compound  case  method  remark  result
otherwise H-terminated Si(001)-2×1  band of the wag of GeH2 bonded to two Si (mixed with the twist of GeH2 bonded to two Si; one mode per cell) at the reacting site before the step Cl* + H* → HCl(g) (with one atom from each of two neighbouring top atoms that aren't dimerised (SiH-Cl and GeH-H); each site atom also has an outer H), lateral cell size 2.4 nm²  rev-vdW-DF2  -  harmonic normal-mode frequency 559 cm^-1
alpha-quartz SiO2  P-on-Si substitution paired with the O vacancy, charge +1, C1 symmetry, local vibrational mode: the only one, mainly a stretch of O-P, in a phonon gap  HSE06 at r²SCAN's lattice  its lab check passed, but had no case like this  mode frequency (harmonic) 1035 cm^-1